Computed values

At the RPBE on rescaled rev-vdW-DF2 geometries level, atomic N on the stepped Mo(321) surface (1.8 N atoms/nm², most stable site) (remark: the same calculation in rev-vdW-DF2 missed its lab check on pure metals) shows an adsorption energy for NH₃(g) + * → N* + 3/2 H₂(g) (negative if exothermic) of -0.32 eV. According to rev-vdW-DF2//r²SCAN+rVV10, AlCl₃ adsorbed on Ge(111)-(1×1)-Cl with monolayer Cl termination of the top Ge atoms (adsorbed as the whole molecule, 0.80 per square nanometre) (remark: not checked against measurements) has an E(adsorbate/surface) − E(surface) − ½E(Al₂Cl₆) of 0.31 eV. According to ωB97M-V//r²SCAN+rVV10, AlCl₃ adsorbate on chlorinated P2_1/c HfO₂(1̄11), 2.3 terminal and 6.9 bridging Cl nm⁻² (adsorbed as the whole molecule, 0.76 per square nanometre) (remark: not checked against measurements) has an E(adsorbate/surface) − E(surface) − ½E(Al₂Cl₆) of -0.37 eV. At the HSE06-D3//r²SCAN+rVV10 level, Si(100)-(2×1) with one Br on each dimer atom, with adsorbed AlMe3 (adsorbed as the whole molecule, 0.85 per square nanometre) (remark: not checked against measurements; at best metastable, as a reacted form is lower in r2SCAN+rVV10) shows an energy of adsorption from one-half of an isolated hexamethyldialuminum molecule of 0.03 eV. At the r²SCAN+rVV10 level, the reaction As4(g) → As4* (adsorption of a growth species) on H-terminated GaP(001)-(2×2) (one H on each dimer, 1.18 nm² cell) (remark: not checked against measurements) shows an adsorption energy (negative if bound) of -0.55 eV. According to r²SCAN+rVV10 on rescaled rev-vdW-DF2 geometries, atomic H on the Ni/Si-terminated NiSi(111) surface (axes b < a < c, 1.3 H atoms/nm², most stable site) (remark: the same calculation in rev-vdW-DF2 missed its lab check on pure metals) has an energy change per hydrogen atom adsorbed from H₂ gas (negative if energy is released) of -0.77 eV. According to r²SCAN+rVV10 on rescaled rev-vdW-DF2 geometries, atomic H on the Rh(110) surface (1.6 H atoms/nm², most stable site) (remark: the same calculation in rev-vdW-DF2 missed its lab check on pure metals) has an energy change per hydrogen atom adsorbed from H₂ gas (negative if energy is released) of -0.49 eV. At the ωB97M-V//r²SCAN+rVV10 level, AlMe2Cl adsorbed on α-cristobalite SiO2(101) with 4.9 Si-H per nm² (adsorbed as the whole molecule, 0.61 per square nanometre) (remark: not checked against measurements) shows a ΔE_ads relative to ½ [Al(CH3)2Cl]2(g) of -0.07 eV. According to rev-vdW-DF2, an adatom of boron on the RuAl(100) surface terminated by aluminum atoms (most favorable site, 1.4 B atoms nm⁻²) (remark: this method missed its lab check on pure metals) has an adsorption energy for BH₃(g) + * → B* + 3/2 H₂(g) (negative if exothermic) of 0.59 eV. According to RPBE on rescaled rev-vdW-DF2 geometries, atomic Cl on the Al/Ir-terminated IrAl(110) surface (2.0 Cl atoms/nm², most stable site) (remark: the same calculation in rev-vdW-DF2 missed its lab check on pure metals) has an adsorption energy (Cl taken from gaseous HCl minus ½ H2, negative if exothermic) of -0.53 eV. According to rev-vdW-DF2, the silicon atom adsorbed on the Al/Rh termination of RhAl(110) (most favorable site, 1.3 Si atoms nm⁻²) (remark: this method missed its lab check on pure metals) has an adsorption energy (Si taken from solid Si, negative if exothermic) of -0.08 eV. According to RPBE-D3//r²SCAN+rVV10, AlCl3 adsorbed on β-Si3N4(10-10) with 4.5 NH2 and 4.5 NH per nm² (coverage 0.76 per nm², intact) (remark: not checked against measurements) has an E(adsorbate/surface) − E(surface) − ½E(Al₂Cl₆) of -1.85 eV.